Calculated properties

Task: estimate the BEEF-vdW result for the Hf5In3 (110) surface (No. 123) (t_film = 10.9 Å).
Answer: N(E) within ~0.2 eV of EF 1.034 states/eV per atom

Task: estimate the r²SCAN result for the Hf6GeAs2 (10-10) surface (No. 189) (t_film = 12.4 Å).
Answer: N(E) within ~0.2 eV of EF 0.677 states/eV per atom

Task: estimate the optB86b-vdW result for the (110) surface of MnNiSn (F-43m) (10.2 Å film).
Answer: N(E) within ~0.2 eV of EF 0.560 states/eV per atom and maximum local spin moment 3.783 μ_B

Q: What does DFT-LDA give for the Ti4C2AsP (11-20) surface (No. 187) (t_film = 4.7 Å) (remark: doubtful)?
A: The N(E) within ~0.2 eV of EF is 0.541 states/eV per atom.

Q: What does DFT-LDA give for the NiCuIn4 (101) surface (No. 123) (t_film = 10.7 Å) (remark: doubtful)?
A: The N(E) within ~0.2 eV of EF is 0.500 states/eV per atom.

Q: What does HSE03 give for the (001) surface of Sc3Zn4Al2 (C2/m) (14.5 Å film)?
A: The N(E) within ~0.2 eV of EF is 0.437 states/eV per atom.

Q: What does r²SCAN give for the (100) surface of SrRuGe3 (I4mm) (6.6 Å film)?
A: The N(E) within ~0.2 eV of EF is 0.542 states/eV per atom.

Task: estimate the HSE result for the Ca3Pd2Au (010) surface (No. 65) (t_film = 14.8 Å) (remark: doubtful).
Answer: N(E) within ~0.2 eV of EF 0.312 states/eV per atom

Q: What does r²SCAN give for a (110) film of HfAuCuIn (~9 Å thick, outermost Cu replaced by Ni)?
A: The N(E) within ~0.2 eV of EF is 0.581 states/eV per atom.

Task: estimate the DFT-LDA result for the Pt3Zn2 (110) surface (No. 123) (t_film = 6.0 Å) (remark: doubtful).
Answer: N(E) within ~0.2 eV of EF 0.581 states/eV per atom

Task: estimate the HSE result for the LaCuAuGe2 (100) surface (No. 119) (t_film = 4.3 Å).
Answer: N(E) within ~0.2 eV of EF 0.263 states/eV per atom

Task: estimate the GGA-PBEsol result for the (11-20) surface of Ta2VC2 (R-3m) (9.2 Å film).
Answer: N(E) within ~0.2 eV of EF 0.616 states/eV per atom

Q: What does GGA-PBEsol give for the TaPd5Zn4 (110) surface (No. 123) (t_film = 6.0 Å)?
A: The N(E) within ~0.2 eV of EF is 0.372 states/eV per atom.

Task: estimate the HISS result for RhCo (No. 123).
Answer: N(E) within ~0.2 eV of EF 0.382 states/eV per atom, spin polarization near the Fermi level -51.21 % and maximum local spin moment 2.212 μ_B

Q: What does r²SCAN give for the (100) surface of Hf2PtGa2 (C2/m) (9.0 Å film)?
A: The N(E) within ~0.2 eV of EF is 0.680 states/eV per atom.

Q: What does r²SCAN give for the Ta3Ni2 (110) surface (No. 139) (t_film = 4.5 Å)?
A: The N(E) within ~0.2 eV of EF is 1.166 states/eV per atom.

Q: What does r²SCAN+rVV10 give for the TaRuCoZn (110) surface (No. 216) (t_film = 12.7 Å)?
A: The N(E) within ~0.2 eV of EF is 0.504 states/eV per atom.

Q: What does rev-vdW-DF2 give for the HfPt3Pd4 (010) surface (No. 71) (t_film = 8.0 Å)?
A: The N(E) within ~0.2 eV of EF is 0.952 states/eV per atom.

Task: estimate the MGGAC result for the Ta2MnFe (110) surface (No. 123) (t_film = 8.6 Å).
Answer: N(E) within ~0.2 eV of EF 0.735 states/eV per atom, spin polarization near the Fermi level 15.47 % and maximum local spin moment 3.266 μ_B

Task: estimate the HSEsol result for the Ba2Au3 (11-20) surface (No. 166) (t_film = 11.9 Å).
Answer: N(E) within ~0.2 eV of EF 0.431 states/eV per atom

Task: estimate the r²SCAN+rVV10 result for the CoCu3Al4 (110) surface (No. 123) (t_film = 4.1 Å).
Answer: N(E) within ~0.2 eV of EF 0.275 states/eV per atom and maximum local spin moment 1.331 μ_B

Task: estimate the GGA-PBEsol result for the MnPtGe (11-20) surface (No. 187) (t_film = 6.4 Å).
Answer: N(E) within ~0.2 eV of EF 0.511 states/eV per atom, spin polarization near the Fermi level -32.10 % and maximum local spin moment 3.884 μ_B

Task: estimate the GGA-PBEsol result for Ta2CN (Cmc21).
Answer: N(E) within ~0.2 eV of EF 0.507 states/eV per atom

Q: What does TASK give for the (0001) surface of Rh3Pt (P63/mmc) (8.8 Å film)?
A: The N(E) within ~0.2 eV of EF is 1.960 states/eV per atom.